DFT results

PBE0-D3(BJ)/SMD//B3LYP-D4 predicts that Si–Si cleavage through NH3-assisted water attack on SiH(SiH3)2-SiH3 (a molecular model of silicon) in aqueous solution (3 further explicit waters, etchant at 1 mol/L, associative path) (remark: this method missed its lab check) has a Gibbs energy barrier at 25 °C (largest rise from the reactants or any minimum reached first) of 100.0 kJ/mol and a log10 of the Eyring rate per bond in s⁻¹ (25 °C, 1 mol/L of etchant) of -4.7.

ωB97M-V/SMD//B3LYP-D4 gives HF attack on a Si(OH)3-SnH3 cluster representing SiGeSn with Si–Sn bond rupture in aqueous medium (3 further explicit waters, etchant at 1 mol/L, associative path) (remark: this method missed its lab check) a Gibbs energy barrier at 25 °C (largest rise from the reactants or any minimum reached first) of 52.9 kJ/mol, a log10 of the Eyring rate per bond in s⁻¹ (25 °C, 1 mol/L of etchant) of 3.5 and a log10 of the second-order Eyring rate constant per bond in L mol⁻¹ s⁻¹ (25 °C, dilute limit) of 3.5.

ωB97M-V/C-PCM//B3LYP-D4 gives the reaction [Ga(OH)3–OSi(OH)3]⁻(aq) + H3PO4(aq) (Ga–O cleavage, Ga silicate cluster model) (3 further explicit waters, etchant at 1 mol/L, a path on which the metal first binds the new group) (remark: this method missed its lab check; the metal has fewer neighbors than in many solids, so may react far more easily than its film; the metal may hold too few waters; ωB97M-V's barriers on metals are below measured ones; forms with a further bridge, which can be much lower, were left out) a Gibbs energy barrier at 25 °C (largest rise from the reactants or any minimum reached first) of 49.5 kJ/mol and a log10 of the Eyring rate per bond in s⁻¹ (25 °C, 1 mol/L of etchant) of 4.1.

r2SCAN-D4/SMD//B3LYP-D4 gives H3PO4 attack on a GaF2(H2O)-OGa(OH)2(H2O) cluster representing Ga2O3 with Ga–O bond rupture in aqueous medium (3 further explicit waters, etchant at 1 mol/L, a path on which the metal first binds the new group) (remark: this method missed its lab check; the metal has fewer neighbors than in many solids, so may react far more easily than its film; the metal may hold too few waters; ωB97M-V's barriers on metals are below measured ones; forms with a further bridge, which can be much lower, were left out) a Gibbs energy barrier at 25 °C (largest rise from the reactants or any minimum reached first) of 39.9 kJ/mol and a log10 of the Eyring rate per bond in s⁻¹ (25 °C, 1 mol/L of etchant) of 5.8.